Calculated properties

compound, space group, system, functional, remark, Ru-rich activation energy for diffusion via equilibrium vacancies [eV], Ti-rich activation energy for diffusion via equilibrium vacancies [eV]
RuTi, Pm-3m, "Fe migration by the vacancy mechanism, on Ru's site, paired with a vacancy of Ru, rich limits set by the pure elements or spontaneous vacancies, ignoring other compounds", RPBE on r2SCAN geometries, the same calculation in r2SCAN missed its lab check; an upper bound; diffusion in real samples may be far faster, 6.40, 4.91